| Compound | Space group | Functional | Electron mobility at 600 K (AMSET) [cm²/Vs] | (S²σ)_max (n-type, T = 600 K, AMSET) [μW/(cm K²)] | n-type Seebeck coefficient S (10¹⁹ cm⁻³, 600 K, AMSET) [μV K⁻¹] | zT_max (n-type, 600 K, assumed κ_lat) | μ_e (AMSET, 600 K, second-best axis) [cm²/Vs] | Polar optical phonon scattering rate of electrons in the pure crystal at 600 K [per ps] |
|---|---|---|---|---|---|---|---|---|
| spinel magnesium indium sulfide | - | AMSET without the carriers' screening of phonons (r2SCAN's bands fitted to HSE06's, with spin-orbit coupling) | 25 | 10.8 | -348 | 0.41 | 25 | 178.6 |
| GaAgGe2Se6 | Cc | AMSET without the carriers' screening of phonons (r2SCAN's bands fitted to HSE06's, with spin-orbit coupling) | 6 | 6.8 | -453 | 0.35 | 5 | 253.3 |
| Zn2TeS | Cm | AMSET without the carriers' screening of phonons (r2SCAN's bands fitted to HSE06's, with spin-orbit coupling) | 121 | 4.6 | -176 | 0.23 | 121 | 73.6 |
| InKTe2 | I4/mcm | AMSET without the carriers' screening of phonons (r2SCAN's bands fitted to HSE06's, with spin-orbit coupling) | 37 | 7.9 | -273 | 0.31 | 33 | 143.7 |